First-principles data

With PBEsol ΔSCF on r²SCAN+rVV10 geometries, we obtain for a C atom (in C4H10AlO; bonded to 3 H and C; one of 2 alike) of the adsorbed product of the step N-H* + AlMe2(OiPr) → N-AlMe(OiPr)* + CH4 on α-cristobalite SiO2(101) with 4.9 NH2 per nm² (coverage 0.61 per nm²) (remark: its lab check passed, but had no case like this; one of several forms of this termination; the surface is metastable, as it has a lower form; the product may have lower forms) a C 1s BE (vs. E_vac of the adsorbate-free surface, one-point calibration to experiment) of 288.64 eV.

With PBEsol ΔSCF on r²SCAN+rVV10 geometries, we obtain for a C atom (in a molecule with no bond to the surface; bonded to 3 H and Pt; one of 3 alike) of intact adsorbed Pt(MeCp)Me3 on hydroxylated α-Al₂O₃(0001) termination with 15.3 μ-OH/nm² (θ = 0.73 nm⁻²) (remark: its lab check passed, but had no case like this) a C 1s BE (vs. E_vac of the adsorbate-free surface, one-point calibration to experiment) of 288.68 eV.